Computed values

crystal; symmetry; method; formation energy [eV/atom]
antifluorite Rh2As; -; B3LYP; -0.6
AgBOS; P21; r2SCAN+rVV10; -1.1
Zn4InAsSe4; P1; r2SCAN+rVV10; -0.7
CuPd6PtS8; P-4; DFT-r2SCAN; -0.4
BeAl2SiAs4; I-4; DFT-HSE06; -0.4
LaRu2Si; Cmcm; vdW-DF-cx; -0.6
Zr2NiN; Cmcm; DFT-r2SCAN; -1.1
KSr4GaAs2Te3; P4_2/m; r2SCAN+rVV10; -1.5
YInTiO5; Pnma; DFT-HSE06; -2.9
Ti4MoB2HTe; I4/mcm; DFT-r2SCAN; -0.7
Ca2ZnTiO5; Pnma; r2SCAN+rVV10; -3.0
pyrochlore Y2Ge2O7; Fd-3m; DFT-HSE06; -2.7
MnPt4; C2/m; DFT-r2SCAN; -0.4
CsZr4Te2; Cmcm; rev-vdW-DF2; -0.6
Pt3AgSn4; P-3m1; DFT-r2SCAN; -0.4
ordered Cd0.5Zn0.5S; Cmmm; r2SCAN+rVV10; -0.8
NiIr3O6; P2/m; DFT-r2SCAN; -0.8
SrCdB8O14; Pm; DFT-r2SCAN; -2.6
CuHg2GaTe4; I-42m; r2SCAN+rVV10; -0.2
AuScO2; P6_3/mmc; DFT-r2SCAN; -2.4
KSr2Hf2TiON5; P4/nmm; DFT-r2SCAN; -1.8
Pr2OBr2; P-4m2; rev-vdW-DF2; -2.3
La32RuSb23; I-4; DFT-PBEsol; -1.1
TaNb2Sn; P4/nmm; r2SCAN+rVV10; 0.0
Rb2CaSnO4; I-4; DFT-HSE06; -1.9
CaHf2SnS6; Pmc21; r2SCAN+rVV10; -1.7
TiNbO3(PO4); P2_1; DFT-r2SCAN; -2.8
PrNi4B; P6/mmm; DFT-r2SCAN; -0.4
Mg3ScN3; R-3; DFT-r2SCAN; -1.1
NaIn5Se8; F-43m; r2SCAN+rVV10; -0.7
TlCo3S5; C2/m; DFT-r2SCAN; -0.5
CsKCuPO4; P2_1/c; DFT-r2SCAN; -2.0